Compound  Space group  Method  Result
Ga6O12SZn4  I-43m  DFT-HSE06  calculated direct gap Eg^dir 4.02 eV; calculated energy gap including spin-orbit interaction 4.01 eV
BaGaN3Th  C2/c  r2SCAN+rVV10  density ρ 8.15 g cm⁻³; formation energy with respect to competing phases -9 meV/atom; crystal binding energy relative to isolated atoms 5.58 eV/atom